DFT results

LAK on r2SCAN geometries run on reduced-density amorphous InGaZnO4 (ρ = 4.75 g cm⁻³), In atom (bonded to 5 O; 3.66 Å from the defect) at an O vacancy holding one H (charge -1; as H on metal; the missing O was bonded to 2 In and 1 Zn; nearest metals Zn at 1.8 Å, In at 2.3 Å, In at 2.3 Å, Ga at 3.2 Å and Ga at 3.7 Å) (remark: such values missed their lab check, which had only other elements; a learned potential made the glass; metals trap two of the electrons, and in HSE06 such forms are almost never as stable as charge +1) finished: quadrupole coupling C_Q of ¹¹⁵In = -159 MHz